Computed values

| Crystal | Symmetry | Method | Lowest zone-centre optic mode frequency (negative when imaginary) [cm-1] |
|---|---|---|---|
| Fe2PtMnNi4 | P4/mmm | r2SCAN meta-GGA | 123.9 |